At the harmonic transition-state theory on rev-vdW-DF2 level, the surface reaction SiCl2I(ads) → SiClI(ads) + Cl(ads) on C49-TiSi2(021) with Si termination (lattice parameters a < c < b) (remark: this method missed its lab check on barriers; the barrier may be far too high, as the path may not begin at the reactant's lowest pose) shows a log10 of the backward rate constant in s⁻¹ (300 °C, per site at unit coverages) of 2.7.
According to harmonic transition-state theory on rev-vdW-DF2, the reaction Al(CH2CHCH2)(C2H5)2* → Al(C2H5)2* + CH2CHCH2* on Al/Co-terminated CoAl(110) (remark: this method missed its lab check on barriers; the saddle has no imaginary mode on a rigid slab) has a log10 of the backward rate constant in s⁻¹ (300 °C, per site at unit coverages) of 10.6 and a log10 of the reaction probability per collision from the gas (300 °C) of 0.0.
At the harmonic transition-state theory on rev-vdW-DF2 level, the reaction Al(C2H5)3Cl* + RuCl(CO)3* → Al(C2H5)2Cl* + Ru(C2H5)Cl(CO)3* on Al-terminated RuAl(100) (remark: this method missed its lab check on barriers; the barrier may be too low, as DFT didn't follow the whole path; the barrier may be far too high, as the path may not begin at the reactant's lowest pose; an earlier saddle may be higher) shows a log10 of the backward rate constant in s⁻¹ (300 °C, per site at unit coverages) of -2.9.
At the harmonic transition-state theory on optB88-vdW//rev-vdW-DF2 level, the elementary step BH2N(C(CH3)(NCH3))(CH3)* → BH2* + Me-amd* on the (111) surface of iridium (Me-amd: N,N'-dimethylacetamidinate) (remark: the same calculation in rev-vdW-DF2 missed its lab check on barriers; only an estimate, as no saddle converged; further bonds break past the saddle) shows a log10 of the backward rate constant in s⁻¹ (300 °C, per site at unit coverages) of 7.3 and a log10 of the reaction probability per collision from the gas (300 °C) of 0.0.